Crystal & Symmetry & Case & Functional & Remark & Surface energy per unit area [J m⁻²] \\
\hline
Hg$_3$STe$_2$ & #36 & (100) face, 6.7 Å thick layer & PBEsol & - & 0.17 \\
SrCu$_2$SiS$_4$ & #121 & (100) face, 15.3 Å thick layer & LDA & doubtful: it includes the strain energy of another functional's geometry & 0.68 \\
RbLiPbCl$_6$ & #149 & (11$\bar{2}$0) face, 6.6 Å thick layer & HSE06 & - & 0.06 \\
La$_3$Pt$_2$NiSn$_3$ & #189 & (10$\bar{1}$0) face, 6.6 Å thick layer & r2SCAN+rVV10 & - & 1.36 \\
LaCuNiGe$_2$ & #129 & (100) face, 6.3 Å thick layer & MACE-MPA-0 (machine-learned potential) & - & 1.15 \\
PtO2 & Pa-3 & (111) surface, 8.5 Å film & PBEsol & - & 1.37 \\
Hf$_2$InB$_2$ & #65 & (110) face, 9.1 Å thick layer & PBEsol & - & 2.41 \\
Co$_3$Pt$_2$Al & #123 & (110) face, 7.6 Å thick layer & PBEsol & - & 2.43 \\
Co2Pt3 & I4/mmm & (110) surface, 3.8 Å film & MACE-MPA-0 (machine-learned potential) & - & 2.06 \\
Zn$_5$S$_2$SeTe$_2$ & #160 & (11$\bar{2}$0) face, 8.1 Å thick layer & N12 & doubtful: it includes the strain energy of another functional's geometry & 0.14 \\
Y$_3$PSb$_2$ & #139 & (100) face, 4.2 Å thick layer & WC & doubtful: it includes the strain energy of another functional's geometry & 1.06 \\
LiAg3Cl4 & I-42m & (100) surface, 14.5 Å film & MACE-MPA-0+D3(BJ) (machine-learned potential) & - & 0.36 \\
zirconium dodecaboride & #225 & (001) face, 11.0 Å thick layer & PET-OMat-S (machine-learned potential) & - & 3.44 \\
BaAg2In2 & P4/nmm & (100) surface, 4.8 Å film & HSE06 & doubtful: it includes the strain energy of another functional's geometry & 0.62 \\
CaPtGa & #187 & (11$\bar{2}$0) face, 6.4 Å thick layer & HSE06 & doubtful: it includes the strain energy of another functional's geometry & 1.08 \\
Pb3SnS2Se2 & P4/mmm & (110) surface, 8.9 Å film & PBEsol & - & 0.31 \\
CaBiO$_3$ & #14 & (010) face, 12.0 Å thick layer & PBEsol & - & 0.64 \\
LaAu2 & Imma & (110) surface, 9.8 Å film & PBEsol & - & 1.11 \\
RhPSe & P213 & (001) surface, 11.6 Å film & AM05 & doubtful: it includes the strain energy of another functional's geometry & 1.25 \\
YScAsTe & #160 & (11$\bar{2}$0) face, 8.0 Å thick layer & HSE06 & doubtful: it includes the strain energy of another functional's geometry & 1.04 \\
layered perovskite Sr$_2$VO$_4$ & - & (100) face, 7.6 Å thick layer & PBEsol & doubtful & 1.08 \\
RhNi$_4$ & #139 & (001) face, 8.7 Å thick layer & PBEsol & - & 2.64 \\
HfMoN$_2$ & #62 & (100) face, 5.4 Å thick layer & HSE06 & doubtful: it includes the strain energy of another functional's geometry & 2.94 \\
CaAuBi & #216 & (110) face, 19.4 Å thick layer & LDA & doubtful: it includes the strain energy of another functional's geometry & 0.95 \\